| Crystal | Method | Mean atomic volume [Å³/atom] |
|---|---|---|
| antiperovskite Fe<sub>3</sub>GaN | r2SCAN | 10.9 |